Computed values

crystal	system	method	remark	ΔE_B(Hf 4f) referenced to the average line position inside the a-HfO2 layer without the defect [eV]	Hf 4f binding energy shift due to initial-state effects, relative to the line averaged over the interior of the amorphous HfO2 before the defect is introduced [eV]	ΔBE(Hf 4f), final-state component, w.r.t. avg. BE inside defect-free a-HfO2 [eV]
HfO2/SiO2 on Si(110)	Hf atom (bonded to 5 O at 2.00 to 2.07 Å; 2.7 Å from the defect's centre; 2.1 Å into the amorphous HfO2 from the SiO2/HfO2 interface nearest the channel's lower face) at interstitial H (charge +1; 2.4 Å into the amorphous HfO2 from the SiO2/HfO2 interface nearest the channel's lower face) in a stack	PBEsol ΔSCF on HSE06 geometries	atoms' shifts narrowly missed their lab check; one small model of the interface; a final state kept from drawing electrons into an empty level; the frozen core made Hf's shifts 21% too large in test molecules	0.31	0.20	0.11